First-principles data

We ran PBEsol on Au3In2 (P-3m1) and found that its enthalpy of formation is -0.17 eV atom⁻¹.
We ran PBEsol on intermetallic Y4Co2Sn5 (C2/m) (biaxial ε_∥ = -0.5%, (010) plane) and found that its DOS near E_F (about ±0.4 eV) is 0.654 states/eV per atom, its E(ε) − E(0) is 0.507 meV atom⁻¹ and its mean in-plane normal stress in the tension-positive convention is -0.770 GPa.
We ran rSCAN on a two-dimensional crystal of BiIO and found that its harmonic average of the effective mass of holes over crystal directions is 0.485 mₑ.
We ran r2SCAN+rVV10 on HfS3TeV (P3m1) (biaxial ε_∥ = +3%, (0001) plane) and found that its net spin moment is 0.20 Bohr magnetons per atom.
We ran LDA on MnFe3N4 (manganese iron nitride) (Pc) (remark: doubtful: it includes the strain energy of another functional's geometry) and found that its relative energy vs. I-42m ordering is -2.252 meV atom⁻¹.
We ran PBEsol on Pb3Sn3S4Se2 (P3m1) (remark: without LO-TO splitting) and found that its maximum zone-center phonon frequency (no LO-TO splitting) is 231 cm-1.
When BaRhRuSn2 (P4/nmm) is calculated with PBEsol+DMFT, the theoretical electronic band gap is 0.00 eV.
When TaIrSi (tantalum iridium silicide) (Pnma) is calculated with BLYP (remark: doubtful: it includes the strain energy of another functional's geometry), the enthalpy of formation is -0.58 eV atom⁻¹.
We ran r2SCAN+D3(BJ) on Cu2O2SSb2Se (P4mm) and found that its conduction-band effective mass is 0.24 mₑ.
When In5N3As2 (I4/mmm) is calculated with LAK, the DOS near E_F (about ±0.2 eV) is 0.368 states/eV per atom.
When Co2FeB2 (cobalt iron boride) (P4/mbm) is calculated with PBEsol (remark: without LO-TO splitting), the maximum zone-center phonon frequency (no LO-TO splitting) is 679 cm-1.
We ran PET-OMat-S (machine-learned potential) on EuPtAl2 (Cmcm) (remark: without LO-TO splitting) and found that its maximum zone-center phonon frequency (no LO-TO splitting) is 323 cm-1.
When BGa3N3P (Cm) (under 3 GPa) is calculated with r2SCAN, the maximum first-shell bond length around phosphorus is 1.929 angstrom and the ΔV/V is -1.873 %.
When ordered MgSe0.5S0.5 (Pmc21) is calculated with r2SCAN, the volume per atom is 24.3 Å^3/atom.
When Al6Si5 (R-3c) (-1% uniaxial strain along [0001]) is calculated with HSE06, the conduction-band effective mass is 0.37 mₑ.
When MoRuCoAl (Pmmm) (on the lattice of TaRuCoAl) is calculated with PBEsol, the net spin moment is 0.41 Bohr magnetons per atom.